{"formula": "tetragonal Sr₂Bi₂O₄Se", "sg": "I4/mmm", "xc": "r²SCAN+rVV10", "formation energy [eV/atom]": -1.97}
{"formula": "Sn5O6", "sg": "P21/c", "xc": "r²SCAN+rVV10 (on a learned potential's structures, which DFT didn't relax again where its forces were small, with any size correction from that potential's own relaxations)", "migration barrier for O by vacancies along the easiest path [eV]": 0.75}